Calculated properties

| Compound | System | Method | Remark | Dopant–vacancy pair binding energy, adjacent W vacancy, positive if attractive [eV] | ΔE_a vs W self-diffusion, vacancy hop (barrier difference − binding) [eV] |
|---|---|---|---|---|---|
| Li on W's site in amorphous W36Si14N50 | mean over sites | PBEsol on r2SCAN geometries | not checked against measurements; a learned potential made the glass; only 1 site gave a value; sites were chosen for an easy hop of the host's atom | -0.16 | -1.04 |